First-principles data

non-crystalline InGaZnO4 formed by cooling at 270 kelvin per picosecond, O atom (bonded to 1 Ga and 3 Zn; 3.84 Å from the defect) at interstitial H (charge -1; as H on metal; nearest metals In at 1.8 Å, Zn at 2.0 Å, Zn at 2.5 Å, Ga at 3.2 Å and Zn at 3.2 Å) by DFT-r2SCAN (remark: not checked against measurements; a learned potential made the glass; usually not the lowest form at this charge; includes a lasting rearrangement of the glass; without the cell's charged background, about 0.2 eV higher per unit of positive charge; with the core hole its sign may differ) → O 1s binding energy shift without final-state effects, relative to the O average in the defect-free film -0.48 eV, change in the atom's initial-state O 1s binding energy on introducing the defect -0.46 eV